Calculated properties

We ran ωB97X-D3(BJ) on the gas-phase addition MoO2(acac)2 + N2H4 → MoO(NH2NH)(acac)2(OH) (acac: acetylacetonate) and found that its Hirshfeld charge on the Mo in the first reactant is 0.93 e, its H-N distance (reacting bond in the second reactant) is 1.02 Å and its H-N Mayer bond order (reacting bond in the second reactant) is 0.99.
When NH2NH adsorbed on Ir(111) precovered with 1.9 (EtCp) per nm² (1.61 nm² cell) is calculated with rev-vdW-DF2, the shortest bond from adsorbate N to surface Ir is 2.11 Å, the N-H bond length within the adsorbate is 1.03 Å and the N-N bond length within the adsorbate is 1.45 Å.
We ran RPBE at r2SCAN's lattice on an oxygen vacancy next to a carbon dopant on an oxygen site in ferroelectric orthorhombic hafnia (charge +3, at a 3-fold site of O and a 4-fold site of O, C1 symmetry) and found that its bond length C-O (at the defect) is 1.416 Å.
We ran RPBE on r2SCAN geometries on In impurity in hexagonal molybdenum phosphide [P$\bar{6}$m2] (rich limits set by the pure elements or spontaneous vacancies, ignoring other compounds) (remark: the same calculation in r2SCAN missed its lab check; this route is in doubt) and found that its equilibrium activation energy of diffusion by Mo vacancies, from its most stable site (Mo-rich) is 7.35 eV and its equilibrium activation energy of diffusion by Mo vacancies, from its most stable site (P-rich) is 4.22 eV.
We ran ωB97M-V/SMD//B3LYP-D4 with 12 explicit outer waters on [TaO(C$_{2}$O$_{4}$)(OH)$_{3}$]²⁻(aq) (octahedral, singlet, ligand bound by 2 carboxyl O; ligand, in any protonation state: oxalate) and found that its total intrinsic atomic orbital charge on the outer waters is -0.43 e.
We ran PBE0-D3(BJ)//ωB97X-D3(BJ) on the addition channel of the gas-phase OsO$_{4}$ + HBr reaction leading to OsO$_{3}$(OH)Br (remark: not checked against measurements) and found that its activation enthalpy at 298 K (from separated reactants, singlet path) is 69.6 kJ/mol.
When a Si dangling bond (backed by two Si and one O) with added F near the interface of Al-doped HfO2/SiO2 on Si(001) (0.6 Å into the Si from interface 1, the upper (001) face of Si against SiO2) is calculated with r2SCAN (remark: one site in one model; the site was built around H, so may be tight; a lower structure may be missing; not checked against measurements), the binding energy (positive if bound) relative to interstitial F 6.6 Å into the Si (Fermi level at the VBM of Si) is 3.03 eV, the binding energy (positive if bound) relative to interstitial F 6.6 Å into the Si (Fermi level at mid-gap of Si) is 3.49 eV and the binding energy (positive if bound) relative to interstitial F 6.6 Å into the Si (Fermi level at the CBM of Si) is 3.53 eV.
When H at an interstitial site in low-density amorphous InGaZnO$_{4}$, ρ = 5.53 g cm⁻³ (168-atom sample no. 7) is calculated with HSE06 + transition-state theory with r2SCAN prefactors (remark: a learned potential made the glass; the activation energy is too high, to judge by measurements), the log10 of the defect's diffusivity in cm²/s (charge +1, at 100 °C) is -16.3, the log10 of the defect's diffusivity in cm²/s (charge +1, at 200 °C) is -13.0, the log10 of the defect's diffusivity in cm²/s (charge +1, at 300 °C) is -11.0 and the log10 of the defect's diffusivity in cm²/s (charge +1, at 400 °C) is -9.5.
We ran RPBE on r2SCAN geometries on Si migration by the vacancy mechanism in Ta2AlC [P63/mmc] (on Al's site, paired with a vacancy of Al) (remark: the same calculation in r2SCAN missed its lab check) and found that its activation energy of diffusion at a fixed vacancy concentration is 0.52 eV.
We ran HSE06-D3(BJ)//r2SCAN+rVV10 on the etch step (*N)SiF3 + HF(g) + MeOH(g) → *NH + CH3OH(g) + SiF4(g) (HF breaking the last Si-N back bond, with MeOH as the proton's relay; once the site has reacted with 2 HF; the site also has a dative bond) on NH$_{2}$/NH-terminated β-Si$_{3}$N$_{4}$(0001) (6.0 NH$_{2}$/nm², 6.0 NH/nm²) (1.50 nm² cell) (remark: the reference surface relaxed to a lower form) and found that its calculated gap of the thin slab with its surface states (before the step) is 4.60 eV, its highest occupied level of the slab (before the step, relative to vacuum) is -5.58 eV, its lowest unoccupied level of the slab (before the step, relative to vacuum) is -0.98 eV, its calculated gap of the thin slab with its surface states (after the step, with any gaseous product gone) is 4.17 eV, its highest occupied level of the slab (after the step, with any gaseous product gone, relative to vacuum) is -4.90 eV and its lowest unoccupied level of the slab (after the step, with any gaseous product gone, relative to vacuum) is -0.73 eV.
We ran r2SCAN on HSE06 geometries on a nitrogen dopant on an oxygen site next to a gallium dopant on an aluminum site in sapphire (aluminum oxide) (charge +2, spin 1/2, about C1 symmetry, nucleus: Al with 6 O at 1.84 to 2.04 Å, 2.88 Å from the atom with the most spin) (remark: the isotropic part lacks core polarization) and found that its isotropic ²⁷Al hyperfine coupling a is 15.3 MHz and its axial ²⁷Al hyperfine coupling b (A∥ = a + 2b) is 2.16 MHz.
When interstitial H in the SiO$_{2}$/Si(110) interface region (1.3 Å into the amorphous SiO2 from interface 1, bonded to 2 Si at charge +1, bonded to 1 Si at charge -1, Fermi level at the VBM of Si, against H2 molecules) is calculated with HISS (remark: one site in one model; its depth differs with its charge; not checked against measurements), the formation energy (charge +1) is 0.26 eV.
When an O atom (bonded to 2 In and 2 Zn; 3.45 Å from the defect) at interstitial H (charge -1; as a hydroxyl; nearest metals Ga at 2.6 Å, In at 2.7 Å, In at 2.7 Å, Zn at 2.8 Å and Zn at 2.8 Å) in amorphous In-Ga-Zn oxide (In:Ga:Zn = 3:1:2) is calculated with LAK on r2SCAN geometries (remark: such values missed their lab check; a learned potential made the glass; metals trap two of the electrons, and in HSE06 such forms are almost never as stable as charge +1; includes a lasting rearrangement of the glass; the sign means little, as η is near 1), the quadrupole coupling C_Q of ¹⁷O is -2.80 MHz.
We ran r2SCAN on a Zn atom (neighbours O at 1.88 and 1.94 Å; H at 1.66 Å; nearest metal Zn at 2.87 Å; 1.66 Å from the defect) at an O vacancy with one H 3.0 Å away (charge 0; as H on metal; the missing O was bonded to 2 In and 2 Zn; the metals nearest to the vacant site are In at 1.8 Å, Zn at 2.1 Å, Zn at 2.1 Å, Zn at 2.5 Å and Zn at 3.4 Å) in amorphous In-Ga-Zn oxide (In:Ga:Zn = 2:1:3) (remark: not checked against measurements; a learned potential made the glass; the structure isn't a minimum in HSE06; the isotropic part lacks core polarization; this form is never the stable one in HSE06) and found that its isotropic ⁶⁷Zn hyperfine coupling is 56.8 MHz, its principal ⁶⁷Zn hyperfine value (smallest in size) is 50.0 MHz, its principal ⁶⁷Zn hyperfine value (middle in size) is 52.9 MHz and its principal ⁶⁷Zn hyperfine value (largest in size) is 67.3 MHz.
When the band of the O-H stretch of OH bonded to In (2 modes per cell) at the reacting site before the step In-O-H* + HfCl4 → In-O-HfCl3* + HCl (earlier: InMe3 binds at O-H and loses Me as CH4, then H2O replaces the grafted group's Me with OH, releasing CH4 (twice)) on α-cristobalite SiO$_{2}$(101) surface with 4.9 single silanol groups per nm² (1.6 nm² cell) is calculated with rev-vdW-DF2, the mean length of the stretching bonds is 0.973 Å.
We ran PBEsol + Kubo-Greenwood on B atoms dispersed at random in the lattice interstices of hexagonal cobalt [P6$_{3}$/mmc] (3.1 per 100 lattice sites, begun with parallel moments, atoms at rest, averaged over directions, two spin channels in parallel) (remark: not checked against measurements; the extrapolation to zero broadening is over 20% unsure; spin mixing could raise it; functionals differ widely on it) and found that its residual resistivity is 9.7 μΩ cm and its residual resistivity per defect concentration is 3.1 μΩ cm per % of sites.
When the second intermediate in the aqueous cleavage of the Ge-O bond of Ge(OH)F2-OSiH3 (a cluster model of SiGe's oxide) by water (3 further explicit waters, in pure water, associative path; at this point: adduct) is calculated with ωB97M-V/SMD//B3LYP-D4, the Ge-O Wiberg bond order (bond to the leaving group) is 0.61, the intrinsic atomic orbital charge on the central Ge is 1.78 e and the intrinsic atomic orbital charge on the leaving O is -0.98 e.
We ran a mean-field microkinetic model on optB88-vdW//rev-vdW-DF2 (worse than guessing on published processes) on ZrSi$_{2}$ thermal ALD on ZrSi$_{2}$(021), Si-terminated (axes c < a < b), Zr(N(CH$_{3}$)$_{2}$)4 dose followed by SiH$_{3}$CH$_{3}$ dose (doses: 10 Pa for 2 s then 100 Pa for 10 s, with 5 s purges) (remark: this model missed its lab check; growth from the precursor alone may be false; the model has no sink for the precursor's carbon, so any that stays limits growth; saturation is unsure, as dense layers rebuild the surface; no growth of ZrSi2, with solid ZrC favoured; that may be false, as this functional puts deposition too far uphill; the precursor alone deposits more if its residues can form a compound) and found that its net Si growth per cycle (300 °C) is 0.022 atoms/nm² and its net Zr growth per cycle (300 °C) is 0.019 atoms/nm².
We ran PBEsol on randomly placed Si atoms on Y sites in YSi [Cmcm] (6.2 per 100 lattice sites, or 12% of the Y sites) (remark: many defects may have changed form on relaxing) and found that its typical distance from Y to the nearest Y is 3.50 Å, its typical distance from Y to the nearest Si is 2.89 Å and its typical distance from Si to the nearest Si is 2.44 Å.
We ran LAK on r2SCAN geometries on an O atom (bonded to 2 In and 1 Ga; 3.92 Å from the defect) at interstitial H (charge +1; as a hydroxyl; nearest metals Ga at 2.3 Å, Ga at 2.4 Å, In at 2.5 Å, Ga at 3.0 Å and In at 3.0 Å) in amorphous ternary oxide containing indium and gallium in a mole ratio of 1 to 2 (remark: such values missed their lab check; a learned potential made the glass; the sign means little, as η is near 1) and found that its quadrupole coupling C_Q of ¹⁷O is 3.72 MHz.
When MoBr$_{4}$ on NH-precovered Mo(110) (10.7 NH/nm²) (1.12 nm² cell) is calculated with optB88-vdW//rev-vdW-DF2 (remark: the same calculation in rev-vdW-DF2 missed its lab check on clean surfaces; an adsorbed state may be short-lived), the adsorption energy (negative if bound) is -3.08 eV.
We ran r2SCAN on a molybdenum dopant on a zirconium site in monoclinic zirconium dioxide [P2$_{1}$/c] (in its lowest form at each charge) (remark: not checked against measurements) and found that its relaxation volume (charge +2, Fermi level at the valence band top) is -6.1 Å³, its relaxation volume (charge +2, Fermi level at the conduction band bottom) is -5.9 Å³, its slope of the formation energy with tensile biaxial strain in the (001) plane (charge +2, Fermi level at the valence band top) is 154 meV/% and its slope of the formation energy with tensile strain under uniaxial stress along [100] (charge +2, Fermi level at the valence band top) is 105 meV/%.
When the reaction Co(CO)4* → Co(CO)3* + CO* on Si-terminated CoSi2(111) precovered with 3.6 CO per nm² (1.12 nm² cell) is calculated with optB88-vdW//rev-vdW-DF2 (remark: the same calculation in rev-vdW-DF2 missed its lab check on clean surfaces' barriers; the barrier may be far too high, as the top wasn't joined to the reactant; no saddle, as the path falls straight to the products), the energy of the proposed path's top above the adsorbed reactant is 0.38 eV and the energy of the proposed path's top relative to the gas-phase reactant is -1.33 eV.
We ran r2SCAN with a full core hole on an O atom (of a hydroxyl; neighbours Ga at 2.10 Å (which has 6 O), In at 2.13 Å (6 O), In at 2.33 Å (5 O); H at 0.980 Å; 0.98 Å from the defect) at interstitial H (charge +1; as a hydroxyl; nearest metals Ga at 2.3 Å, In at 2.4 Å, Ga at 2.5 Å, In at 2.7 Å and Ga at 2.8 Å) in amorphous ternary oxide containing indium and gallium in a mole ratio of 1 to 5 (1 eV broadening, energy scale calibrated to ZnO's measured peak) (remark: not checked against measurements; a learned potential made the glass) and found that its peak cross-section of the O K-edge absorption (1st of 3 peaks) is 0.60 Mb, its peak cross-section of the O K-edge absorption (2nd of 3 peaks) is 1.41 Mb and its peak cross-section of the O K-edge absorption (3rd of 3 peaks) is 1.11 Mb.